DFT results

crystal, symmetry, case, functional, remark, result
wurtzite ZnO, P63mc, "Cu on Zn's site next to S on O's site, charge +1, spin 1, about Cs symmetry, nucleus: O with 4 Zn at 1.95 to 1.98 Å, 5.39 Å from the atom with the most spin", r2SCAN on HSE06 geometries, another electronic state than HSE06's; in a test radical the isotropic part was over 25% off the all-electron value, isotropic hyperfine interaction with the oxygen-17 nucleus -2.95 MHz; anisotropic ¹⁷O hyperfine coupling constant b (A∥ = a + 2b) -1.76 MHz
HfO2, Pca21, "Mg on Hf's site next to a vacancy of O, charge -1, spin 1/2, on the O site with 3 Hf at a mean 2.10 Å, about C1 symmetry, nucleus: O with 3 Hf at 2.06 to 2.15 Å and 1 Mg at 2.47 Å, 4.18 Å from the atom with the most spin", PBEsol on HSE06 geometries, the electron may be partly the host's own, isotropic hyperfine interaction with the oxygen-17 nucleus -15.2 MHz; anisotropic ¹⁷O hyperfine coupling constant b (A∥ = a + 2b) -1.49 MHz; ¹⁷O NQCC -1.25 MHz; local spin population from Voronoi analysis 0.026 electrons
m-zirconium oxide, -, "Si_Zr-Nb_Zr pair, charge 0, spin 1/2, about C1 symmetry, nucleus: O with 3 Zr at 2.13 to 2.21 Å and 1 Nb at 2.24 Å, 2.24 Å from the atom with the most spin", DD-PBE0 on HSE06 geometries, -, isotropic hyperfine interaction with the oxygen-17 nucleus 2.02 MHz; anisotropic ¹⁷O hyperfine coupling constant b (A∥ = a + 2b) -2.31 MHz; ¹⁷O NQCC -1.38 MHz; local spin population from Voronoi analysis 0.028 electrons
alpha-quartz silicon dioxide, -, "Cu_i-Ga_Si pair, charge -1, spin 1/2, about C1 symmetry, nucleus: O with 2 Si at 1.60 to 1.72 Å and 1 Cu at 2.29 Å, 2.29 Å from the atom with the most spin", PBEsol on HSE06 geometries, this charge is never the stable one, isotropic hyperfine interaction with the oxygen-17 nucleus -171 MHz; anisotropic ¹⁷O hyperfine coupling constant b (A∥ = a + 2b) -20.7 MHz; ¹⁷O NQCC -4.42 MHz; local spin population from Voronoi analysis 0.145 electrons